[DFT (PBE)] GeSiCSn (space group #156), (11-20)-oriented surface, 5.6 Å thick film: average nearest-neighbor distance = 2.064 angstrom, separation of the film's two opposite outermost atomic planes = 4.731 angstrom, min. internuclear distance = 1.779 angstrom